DFT results

Formula & Symmetry & System & Theory & Remark & Result \\
\hline
Cu2GeS3 (copper germanium sulphide) & Imm2, no. 44 & - & PET-MAD corrected by r2SCAN, by classical dynamics & an upper limit & logarithm of the copper tracer diffusion coefficient D* (or its upper limit) in the pristine crystal at 600 K -8.47 log₁₀ of cm²/s \\
KCuSc2Te4 & R3m, no. 160 & element: Cu, temperature: 600, vacancies: 0 & PET-MAD corrected by r2SCAN+rVV10, by classical dynamics & an upper limit & logarithm of the copper tracer diffusion coefficient D* (or its upper limit) in the pristine crystal at 600 K -6.41 log₁₀ of cm²/s; log₁₀ of the MD-simulated 600 K Cu ionic conductivity σ (defect-free lattice, DFT-corrected machine-learning potential, may be an upper limit) -2.30 S/cm \\
Rb3Cu8S6 & C2/m, no. 12 & - & PET-MAD corrected by r2SCAN, by classical dynamics & an upper limit & logarithm of the copper tracer diffusion coefficient D* (or its upper limit) in the pristine crystal at 600 K -6.60 log₁₀ of cm²/s \\
Cu2ZrGeS4 & C2/m, no. 12 & element: Cu, temperature: 600, vacancies: 0 & PET-MAD corrected by r2SCAN, by classical dynamics & an upper limit & logarithm of the copper tracer diffusion coefficient D* (or its upper limit) in the pristine crystal at 600 K -6.17 log₁₀ of cm²/s; log₁₀ of the MD-simulated 600 K Cu ionic conductivity σ (defect-free lattice, DFT-corrected machine-learning potential, may be an upper limit) -1.48 S/cm \\
Tl2BiCu3Se4 & P-1, no. 2 & element: Cu, temperature: 600, vacancies: 0 & PET-MAD corrected by r2SCAN+rVV10, by classical dynamics & - & logarithm of the copper tracer diffusion coefficient D* (or its upper limit) in the pristine crystal at 600 K -5.07 log₁₀ of cm²/s; log₁₀ of the MD-simulated 600 K Cu ionic conductivity σ (defect-free lattice, DFT-corrected machine-learning potential, may be an upper limit) -0.19 S/cm; Ea for Cu diffusion (perfect lattice, DFT-corrected MLIP-MD) 0.13 eV \\
Rb2Cu9S6 & P2, no. 3 & - & PET-MAD corrected by r2SCAN, by classical dynamics & an upper limit & logarithm of the copper tracer diffusion coefficient D* (or its upper limit) in the pristine crystal at 600 K -6.26 log₁₀ of cm²/s \\